Computed values

Compound; Symmetry; Case; Functional; Remark; Result
VTiTaO6; P42nm; -; r2SCAN meta-GGA; -; "cell parameter a 4.652 Å; c-axis length 9.000 Å"
Rh6CuAl5 intermetallic; Cmmm, no. 65; (010) surface, 12.6 Å thick film; HSE06 hybrid DFT; doubtful: it includes the strain energy of another functional's geometry; surface energy γ 2.4 J/m²
potassium strontium tin bromide K2SrSnBr6; R3, no. 146; neutral Br monovacancy (site 2 of 2), 30-atom simulation cell; r2SCAN meta-GGA; -; "cell spin magnetic moment 1 μB; largest single-site spin moment (m_max) 0.348 μB"
La2HFCl4; C2/m, no. 12; -; PBEsol+D3(BJ); doubtful; hole effective mass m_h* harmonically averaged over directions 4.164 mₑ
strontium copper oxide SrCu7O12; Im-3, no. 204; Fe atom occupying a Cu lattice site (4-fold site), 1 out of 14; r2SCAN meta-GGA; -; substitution energy E_sub -2.6 eV
lanthanum platinum arsenide La2PtAs2; P63/mmc, no. 194; P atom occupying an As lattice site (6-fold site), 1 out of 12; HSE06 hybrid DFT; -; DOS near E_F (about ±0.4 eV) 0.145 states/eV per atom
CrFe4Ir intermetallic; F-43m, no. 216; -; r2SCAN meta-GGA; -; "DOS near E_F (about ±0.4 eV) 0.828 states/eV per atom; spin polarization near E_F 43.70 %; largest single-site spin moment (m_max) 3.143 μB"
potassium oxide KO; Cmce, no. 64; (110) surface, 9.6 Å thick film; DFT (PBEsol); -; electron affinity χ 0.9 eV
SrAu2SiSe4; I222, no. 23; (100) surface, 6.6 Å thick film; HISS; -; computed direct gap E_g,dir 3.638 eV
scandium chromium telluride ScCr2Te4; C2/m, no. 12; -; DFT (PBEsol); -; min. internuclear distance 2.681 Å
Ti6CN3; P21/m, no. 11; -; DFT-LDA; doubtful: it includes the strain energy of another functional's geometry; formation enthalpy -1.6 eV/atom
W2TiSi2C5; R3m; neutral W-on-Si antisite (site 1 of 2), 40-atom cell, from the pure elements; HSE06 hybrid DFT; doubtful: it includes the strain energy of another functional's geometry; formation energy 1.6 eV
cubic Rb3Bi; Fm-3m, no. 225; (110) surface, 12.6 Å thick film; HISS+SOC; doubtful: it includes the strain energy of another functional's geometry; surface energy γ 0.2 J/m²
NpAsTe; P4/nmm; Sb substituting for Te, 12.5% Sb; HSE06 hybrid DFT; -; "cell spin magnetic moment 27.61 μB; largest single-site spin moment (m_max) 3.836 μB"
Ta3MoN4; P2/m; (110) surface, 10.0 Å film; DFT (PBEsol); -; WF 4.4 eV
YIrSn; Pnma; Pd substituting for Ir, 1 in 8; r2SCAN meta-GGA; -; substitution energy E_sub -0.2 eV
ZrPd2Al5 intermetallic; -; (100) film, roughly 10 angstroms thick, using the ordered phase's crystallographic axes, outermost aluminum atoms replaced by indium; BEEF-vdW; doubtful; DOS near E_F (about ±0.2 eV) 0.427 states/eV per atom
Ca2PF; Pmmn; (010) surface, 4.2 Å film; DFT-LDA; -; surface energy γ 0.8 J/m²
ZnAlAsS; R3m, no. 160; (11-20) surface, 3.9 Å thick film; DFT (PBEsol); -; surface energy γ 0.5 J/m²
ordered Cd0.8Zn0.2S0.8Te0.2; R3m, no. 160; (11-20) surface, 4.1 Å thick film; DFT (PBEsol); -; electron affinity χ 3.7 eV
Sc2PBi; R-3m, no. 166; (11-20) surface, 9.5 Å thick film; BEEF-vdW; doubtful: it includes the strain energy of another functional's geometry; surface energy γ 1.1 J/m²
Zn2Ge2AsSb3; C2; -; HSE06 hybrid DFT; -; computed band-gap energy 0.5 eV
RhPt8Pd2; C2/m; -; PET-OMAD-S (machine-learned potential); -; "polycrystalline shear modulus in the Voigt-Reuss-Hill approximation 62.93 GPa; Hill-averaged Young's modulus 174.7 GPa; Poisson's ratio (Voigt–Reuss–Hill average) 0.388; isotropic aggregate V_P 4.234 km s⁻¹; transverse wave speed c_T in a polycrystalline solid 1.810 km s⁻¹; Θ_D (elastic) 248.4 K"
BaCuO6I; P312; S substituting for O, 4.17% S; DD-r2SCANH; doubtful; computed largest gap near E_F 2.035 eV
CoPt9Pd2 intermetallic; P4/mmm, no. 123; -; DFT (PBEsol); not the ground state; "DOS near E_F (about ±0.4 eV) 1.400 states/eV per atom; spin polarization near E_F -14.97 %; largest single-site spin moment (m_max) 2.080 μB"
MnFeAl2; Cmcm; (110) surface, 12.2 Å film; HSE06 hybrid DFT; -; total magnetic moment per atom 1.5 μB/atom
gold gallium antimonide Au2Ga2Sb; P63/mmc, no. 194; -; HSE06 hybrid DFT; -; DOS near E_F (about ±0.2 eV) 0.293 states/eV per atom
MgHfZn2; Fm-3m; Cd substituting for Mg, 1 in 8; DFT (PBEsol); -; DOS near E_F (about ±0.4 eV) 0.334 states/eV per atom
ordered Cs0.75Na0.25Te; Immm, no. 71; -; r2SCAN meta-GGA; -; formation enthalpy -1.0 eV/atom
HfFePd6 intermetallic; P63/mmc, no. 194; Co atom occupying a Pd lattice site (site 2 of 2), 1 out of 24; DFT (PBEsol); -; "DOS near E_F (about ±0.4 eV) 0.634 states/eV per atom; spin polarization near E_F -30.70 %; cell spin magnetic moment 17.5 μB; largest single-site spin moment (m_max) 3.387 μB"
ordered W0.5Mo0.5STe; R3m, no. 160; Cr atom occupying a Mo lattice site, 1 out of 4; r2SCAN+rVV10; -; "cell parameter a 3.359 Å; c-axis length 39.85 Å; average bond length at the dopant site (6 nearest neighbors) 2.515 Å; relative change in volume per atom -0.468 %"
thorium copper phosphide ThCu2P2; P-3m1, no. 164; (11-20) surface, 4.0 Å thick film; DFT (PBEsol); -; electron affinity χ 3.0 eV